According to r2SCAN, HfMoN2 (P-3m1, No. 164) ((11-20) in-plane biaxial strain of -1.6%) has a lattice strain Δd/d_0 of the (11-20) planes of 1.269 %.

According to PBE, YAlN2 (P3m1, No. 156) ((0001)-plane biaxial strain: -2.4%, cell clamped out of plane) has a m_h* (harmonic average over directions) of 1.225 m0.